Computed values

antiparallel-stacked HfS$_{2}$ bilayer (interlayer sliding, AbC AcB → AbC BaC), bottom-up stacking notation, uppercase anions / r2SCAN+rVV10 (remark: not checked against measurements) / single-layer 2D elastic constant C$_{11}$ 90.8 N/m / single-layer 2D elastic constant C$_{12}$ 16.0 N/m
(0001) face of ruthenium with 25% of its hcp hollows filled by oxygen in a 2×2 superstructure, surface O atom (bonded to 3 Ru, and to Sn of the adsorbate; level with the adsorbate-free surface's top heavy atom) beside reacted SnCl4 (split into Cl3Sn (on O and Ru) and Cl (on Ru)), adsorbate coverage of 0.99 per nm² / r2SCAN+rVV10 (remark: other products may be lower) / min. O-Ru bond distance 2.05 angstrom / longest O–Ru bond 2.06 angstrom / surface–adsorbate O–Sn bond length 2.06 angstrom
gas-phase dissociation Ir(C5Me5)(C2H4)2⁺ → Ir(C5Me5)(C2H4) + C2H4⁺ / ωB97M-V//ωB97X-D3(BJ) (remark: not checked against measurements) / 0 K dissociation energy 5.86 eV
Ta3 cluster on Co(0001), most stable structure located, not reacted with the substrate / RPBE (remark: the same calculation in r2SCAN+rVV10 missed its lab check) / energy gain per atom on clustering of isolated adatoms (positive if clustering is favorable) 0.22 eV / E_(N−1) + E$_{1}$ − E$_{N}$ (adsorbed clusters and isolated adatom) 0.65 eV / ΔE per atom relative to bulk metal 1.25 eV / energy released per atom on forming the adsorbed cluster from free gas-phase atoms (positive if exothermic) 6.23 eV
the gas-phase reaction Ru(C6H6) + Si(OH)4 → RuH(OSi(OH)3)(C6H6), second reactant: a molecular model of a silanol, in a model with no Si-H; surface modeled: silica / ωB97M-V//ωB97X-D3(BJ) (ωB97X-V for some structures) (remark: not checked against measurements; another of the model's groups binds in the highest saddle, which may lie too low) / enthalpy of activation at 298 K (triplet pathway, from separated reactants) 29.9 kJ/mol
polar orthorhombic (Pca21) HfO$_{2}$ with Ca on 6.25% of the cation sites and Mo on 6.25% of the cation sites, no applied stress, one quasirandom Hf$_{28}$Ca$_{2}$Mo$_{2}$O$_{64}$ supercell, lowest-energy route found for polarity inversion of 32 f.u., path unconstrained / HSE06 on r2SCAN+rVV10 geometries (remark: the saddle is unconfirmed) / calculated energy band gap (at the transition state) 3.38 eV
surface reaction SiF$_{4}$_ads → SiF$_{3}$_ads + F_ads on Ir(211) with 16.4 × 10¹⁴ cm⁻² of preadsorbed Si, 1.09 nm² of surface per periodic cell / harmonic transition-state theory on r2SCAN+rVV10//rev-vdW-DF2 (remark: the same calculation in rev-vdW-DF2 missed its lab check on clean surfaces' barriers; the surface itself rearranges; the layer rearranges into a lower form than its reference; the layer is metastable) / log10 of the forward rate coefficient in s⁻¹ at 200 °C 1.5 / log10 of the forward rate coefficient in s⁻¹ at 300 °C 3.3 / log10 of the forward rate coefficient in s⁻¹ at 400 °C 4.5 / log10 of the reverse rate coefficient in s⁻¹ per surface site at 300 °C, for unit coverages of the reacting species -3.4
the gas-phase dissociative ionization e⁻ + Rh(NH2)(chd) → Rh(chd)⁺ + NH2 + 2 e⁻, chd: 1,3-cyclohexadiene / r2SCAN-D4//ωB97X-D3(BJ) (remark: not checked against measurements) / thermochemical threshold at 0 K 9.38 eV
(OH + H)/Si(100)-(2×1) (one pair per dimer, all OH on one side of the row), C atom (bonded to 3 H and Ga; one of 3 alike) of intact adsorbed GaMe3, adsorbate coverage of 0.85 per nm² / r2SCAN on r2SCAN+rVV10 geometries / Q$_{Bader}$ of C (ground state) -0.40 e / C Bader charge (core-hole state, incl. hole charge) -1.23 e / screening electrons gained by the adsorbate with the core hole (Bader count, which overstates charge transfer) 0.08 / initial-state ΔBE(C 1s) range across like atoms (max − min) 0.24 eV
Mo(110) (clean surface), C atom (bonded to H, 2 C and Ru; one of 4 alike) of intact adsorbed tricarbonyl(1,3-cyclohexadiene)ruthenium, adsorbate coverage of 0.89 per nm² / r2SCAN on r2SCAN+rVV10 geometries (remark: a charge-transfer final state, so the main line may lie higher) / C Bader charge (core-hole state, incl. hole charge) -1.15 e / screening electrons gained by the adsorbate with the core hole (Bader count, which overstates charge transfer) 0.82
Pca2_1 ZrO$_{2}$ (101) slab in vacuum (8 cation layers), polar axis c, with 1 × (3 O replaced by 2 N) on each face per 37 Å² cell, faces named by its polarization as cut / r2SCAN+rVV10 (remark: not checked against measurements; the film left that phase as it relaxed, and what it became depends on the search) / mean d(M–N_3c) at the P⁻ surface 2.13 angstrom / mean atoms-in-molecules (AIM) charge per N atom bonded to 3 cations at the negative (P−) polar face -1.74 e / mean d(M–O_3c) at the P⁻ surface 2.12 angstrom / mean atoms-in-molecules (AIM) charge per O atom bonded to 3 cations at the negative (P−) polar face -1.32 e
alpha-quartz SiO$_{2}$, potassium interstitial, net magnetization 0 μB (q = +1), 1 μB (q = 0) / r²SCAN (remark: one charge is never the lowest (negative U); this method missed its lab check) / (1+/0) level relative to the valence band maximum 6.51 eV / (1+/0) level's depth below the conduction band minimum 0.09 eV
an isolated pair of neutral Al and Os atoms, lowest electronic state found, the interaction energy over the bare nuclei's repulsion / scalar-relativistic r2SCAN (remark: not checked against measurements) / screening function at an interatomic distance of 0.25 Å 0.163 / screening function at an interatomic distance of 0.3 Å 0.125 / screening function at an interatomic distance of 0.35 Å 0.0975 / screening function at an interatomic distance of 0.4 Å 0.0776 / screening function at an interatomic distance of 0.45 Å 0.0622 / screening function at an interatomic distance of 0.5 Å 0.0500
interstitial H in amorphous In-Ga-O with an In/Ga atomic ratio of 1/5, defect charge +1, hydroxyl bridging Ga and In via its O, with bonds of 1.87 and 2.19 Å respectively, H to next O 1.7 Å / r²SCAN (remark: a learned potential made the glass; this method's wavenumbers just missed their lab check) / harmonic ν(O-H) 3050 cm^-1 / O–H bond length 0.999 angstrom / Bader charge of H 0.63 e
InP (F-43m), in compression along [110], other stresses relaxed / PBEsol / compressive Cauchy stress at a compressive strain of 12% 12.9 GPa
NiCl$_{2}$(10-14) surface, reaction Ni* + 2 Cl* + NMe3(g) → Ni vacancy + NiCl2(NMe3)(g) at a top Ni atom (originally bonded to 5 Cl), simulation cell with a 1.44 nm² cross-section parallel to the surface / rev-vdW-DF2//r2SCAN+rVV10 (remark: not checked against measurements) / energy change of the overall reaction per etched atom 1.57 eV